{"compound": "MgCu₂P₂O₈", "space_group": "C2", "system": "neutral O vacancy defect (site 2 of 4), supercell of 52 atoms", "method": "DFT (PBEsol)", "remark": "doubtful: two programs disagree under PBEsol", "net spin moment of the cell [μB]": 6}
{"compound": "In2GaP2As", "space_group": "Pm", "system": "neutral In vacancy (site 1 of 4), 24-atom cell", "method": "DFT (r2SCAN)", "remark": "doubtful: the moment doesn't fit the electron count, so bands are partly filled on this k-mesh", "net spin moment of the cell [μB]": 0.822, "largest spin moment on one atom [μB]": 0.422}